We ran LDA on tetragonal (P42/nmc) HfO2 with Be on 6.25% of the cation sites and compensating vacancies on 3.12% of the O sites (stress-free, one quasi-random Hf30Be2O62 cell) (remark: not checked against measurements; the tetragonal cell is distorted, and is tetragonal only on average) and found that its calculated band gap (counting any defect levels) is 4.03 eV. We ran LDA on a bilayer of WSSe (S-W-Se from the bottom) on MoSSe (S-Mo-Se from the bottom) in AbA BaB stacking (sites lettered from the bottom, anions in capitals, strained to a common lattice) (remark: not checked against measurements) and found that its calculated band gap is 1.06 eV. When polar orthorhombic (space group No. 29) Hf0.5Zr0.5O2 co-substituted with Al (3.12% of cation sites) and Y (3.12% of cation sites) plus compensating O-site vacancies (1.56% of O sites) (stress-free, one Hf15Zr15AlYO63 SQS, most favourable unconstrained ferroelectric reversal path identified in a cell of 32 f.u.) is calculated with HSE06 on r2SCAN+rVV10 geometries, the calculated band gap (at the transition state) is 5.77 eV. We ran HSE06 on r2SCAN+rVV10 geometries on Sc-doped polar orthorhombic (Pca2_1) ZrO2 with Sc on 6.25% of cation sites, compensating vacancies on 1.56% and uncompensated vacancies on 1.56% of the O sites (zero stress, single Zr30Sc2O62 SQS, homogeneous polarization switching via the tetragonal phase) and found that its calculated band gap (at the transition state) is 2.21 eV. When non-ferroelectric orthorhombic HfO2 with Pbcn symmetry (in-plane lattice fixed to the polar phase's (111) plane at +3% biaxial strain, most stable orientation of this phase) is calculated with HSE06 on r2SCAN+rVV10 geometries (remark: not checked against measurements), the calculated band gap is 6.47 eV. When ZnO:Mg (50 cat%), layered hexagonal structure with the layers fixed flat (fully relaxed Zn24Mg24O48 supercell, one special quasi-random structure) is calculated with PBEsol (remark: the same calculation in HSE06 missed its lab check), the calculated band gap (counting any defect levels) is 1.64 eV. We ran HSE06 on Mg-Ta co-doped wurtzite GaN with 33.3% Mg and 16.7% Ta on the cation sites (fully relaxed Ga24Mg16Ta8N48 supercell, one special quasi-random structure) (remark: this method missed its lab check) and found that its calculated band gap (counting any defect levels) is 2.68 eV. When the perovskite modification of BaTiO3 (film orientation: (001), biaxial strain: -2%, SG: P4mm) is calculated with DD-PBE0 on r2SCAN+rVV10 geometries (remark: not checked against measurements), the calculated band gap is 3.35 eV. We ran r2SCAN on Sc-substituted GaN in the zinc blende structure, with a Sc cation site fraction of 12.5% (fully relaxed Ga42Sc6N48 supercell, one special quasi-random structure) (remark: the same calculation in HSE06 missed its lab check) and found that its calculated band gap (counting any defect levels) is 2.54 eV. We ran HSE06 on r2SCAN+rVV10 geometries on polar orthorhombic (Pca21) Hf0.5Zr0.5O2 with Ca on 3.12% of the cation sites and compensating vacancies on 1.56% of the O sites ((111) film at -3% biaxial strain, one quasi-random Zr16Hf15CaO63 cell, uniform polarization reversal through the tetragonal structure) and found that its calculated band gap (at the transition state) is 5.30 eV. When wurtzite AlN containing 33.3 at.% yttrium relative to total cations ((0001) film, ε_xx = ε_yy = -1%, single SQS cell (Al32Y16N48)) is calculated with HSE06 on r2SCAN+rVV10 geometries (remark: this method missed its lab check), the calculated band gap (counting any defect levels) is 3.96 eV. When monoclinic (P21/c) HfO2 with Al on 12.5% of the cation sites and compensating vacancies on 3.12% of the O sites (clamped to the polar phase's (111) plane at 0% biaxial strain, in its own lowest orientation, one quasi-random Hf28Al4O62 cell) is calculated with HSE06 on r2SCAN+rVV10 geometries (remark: not checked against measurements), the calculated band gap (counting any defect levels) is 5.41 eV. When wurtzite ZnO containing 8.33 at.% calcium relative to total cations (stress-free, one Zn44Ca4O48 SQS, most favourable unconstrained ferroelectric reversal path identified in a cell of 48 f.u.) is calculated with HSE06 on r2SCAN+rVV10 geometries, the calculated band gap (at the transition state) is 2.81 eV. We ran HSE06 on r2SCAN+rVV10 geometries on Ca-Si co-doped wurtzite GaN with 16.7% Ca and 16.7% Si on the cation sites (fully relaxed Ga32Ca8Si8N48 supercell, one special quasi-random structure) (remark: this method missed its lab check) and found that its calculated band gap (counting any defect levels) is 2.65 eV. When Hf-substituted rutile TiO2 (1 Hf_Ti per 8-f.u. cell) ((110) film clamped to the lattice of IrO2, space group Imm2) is calculated with HSE06 on r2SCAN+rVV10 geometries (remark: not checked against measurements; functionals give different space groups; for one orientation of the dopants), the calculated band gap is 3.67 eV. We ran HSE06 on r2SCAN+rVV10 geometries on zinc blende AlN co-doped with 8.33% Ca and 8.33% Si on the cation sites (fully relaxed Al40Ca4Si4N48 supercell, one special quasi-random structure) (remark: this method missed its lab check) and found that its calculated band gap (counting any defect levels) is 3.44 eV. When AlN:Y (33.3 cat%), layered hexagonal structure with the layers fixed flat (fully relaxed Al32Y16N48 supercell, one special quasi-random structure) is calculated with LDA (remark: the same calculation in HSE06 missed its lab check), the calculated band gap (counting any defect levels) is 1.39 eV. When Be-Si co-doped wurtzite AlN with 12.5% Be and 12.5% Si on the cation sites (fully relaxed Al36Be6Si6N48 supercell, one special quasi-random structure) is calculated with r2SCAN+rVV10 (remark: the same calculation in HSE06 missed its lab check), the calculated band gap (counting any defect levels) is 4.17 eV. We ran HSE06 on r2SCAN+rVV10 geometries on zinc blende Al0.75Sc0.25N with Mg on 6.25% of the cation sites and compensating vacancies on 2.08% of the N sites (stress-free, one quasi-random Al33Sc12Mg3N47 cell) (remark: this method missed its lab check) and found that its calculated band gap (counting any defect levels) is 1.45 eV. When an antiparallel bilayer of boron phosphide on WS2 in AbA Cb stacking (registry given bottom first, anions in caps, strained to a shared lattice constant a) is calculated with optB86b-vdW (remark: not checked against measurements), the calculated band gap is 0.89 eV. We ran PBEsol on a periodic stack of TiO2 and HfO2 (110) layers sharing one rutile lattice (P-1 phase, 2/1 cation-layer periodicity, no external stress) (remark: not checked against measurements; the rutile cell can't hold a distortion that may lower it) and found that its calculated band gap is 2.23 eV. We ran HSE06 on r2SCAN+rVV10 geometries on an anatase TiO2 supercell of 8 formula units with 1 Ti replaced by Pb and 1 O vacancy (minimum-energy configuration among those examined, no residual stress, sp. gr. Cm) (remark: not checked against measurements; the anatase cell is partly reconstructed) and found that its calculated band gap is 3.38 eV. When tetragonal ZrO2 (P42/nmc) (in-plane lattice fixed to the polar phase's (101) plane at +1% biaxial strain, most stable orientation of this phase) is calculated with HSE06 on r2SCAN+rVV10 geometries (remark: not checked against measurements), the calculated band gap is 5.68 eV. We ran r2SCAN+rVV10 on Mg-Zr co-doped wurtzite AlN with 16.7% Mg and 16.7% Zr on the cation sites ((0001) film, ε_xx = ε_yy = 0%, single SQS cell (Al32Mg8Zr8N48)) (remark: the same calculation in HSE06 missed its lab check) and found that its calculated band gap (counting any defect levels) is 2.37 eV. We ran HSE06 on r2SCAN+rVV10 geometries on Sc-substituted GaN in the zinc blende structure, with a Sc cation site fraction of 45.8% (fully relaxed Ga26Sc22N48 supercell, one special quasi-random structure) (remark: this method missed its lab check) and found that its calculated band gap (counting any defect levels) is 3.92 eV. When a stack of α-In2Se3-type In2S3 (fourfold side down), α-In2Se3-type In2S3 (fourfold side down) and α-In2Se3-type In2S3 (fourfold side up) (bottom to top) in AbBcA BcCaB CbAaC stacking (sites lettered from the bottom, anions in capitals) is calculated with optB86b-vdW (remark: not checked against measurements; rough, as the gap is nearly or fully closed; a negative gap means that bands overlap), the calculated band gap is -0.01 eV. We ran HSE06 on monoclinic (P21/c) Hf0.75Zr0.25O2 with uncompensated vacancies on 6.25% of the O sites (stress-free, one quasi-random Hf24Zr8O60 cell) (remark: not checked against measurements) and found that its calculated band gap (counting any defect levels) is 1.49 eV. We ran PBEsol on (Zn, Ta) co-doped layered hexagonal AlN with 33.3% Zn and 16.7% Ta on the cation sites, layers held flat (fully relaxed Al24Zn16Ta8N48 supercell, one special quasi-random structure) (remark: the same calculation in HSE06 missed its lab check) and found that its calculated band gap (counting any defect levels) is 1.17 eV. We ran r2SCAN on antipolar orthorhombic (Pbca) ZrO2 with Cd on 9.38% of the cation sites and compensating vacancies on 4.69% of the O sites (stress-free, one quasi-random Zr29Cd3O61 cell) (remark: not checked against measurements) and found that its calculated band gap (counting any defect levels) is 3.63 eV. We ran LDA on Si-doped tetragonal Hf0.5Zr0.5O2 (P42/nmc) with 3.12% of the cation sites substituted (fully relaxed Zr16Hf15SiO64 supercell, one special quasi-random structure) (remark: not checked against measurements) and found that its calculated band gap (counting any defect levels) is 4.08 eV. We ran LDA on monoclinic (P21/c) ZrO2 with Si on 6.25% of the cation sites and Ce on 6.25% of the cation sites (stress-free, one quasi-random Zr28Si2Ce2O64 cell) (remark: not checked against measurements; the monoclinic phase is strongly distorted) and found that its calculated band gap (counting any defect levels) is 2.20 eV. We ran PBEsol on monoclinic (P21/c) ZrO2 with Mg on 3.12% of the cation sites and compensating vacancies on 1.56% of the O sites (clamped to the polar phase's (111) plane at +1% biaxial strain, in its own lowest orientation, one quasi-random Zr31MgO63 cell) (remark: not checked against measurements; the monoclinic phase is strongly distorted) and found that its calculated band gap (counting any defect levels) is 3.49 eV.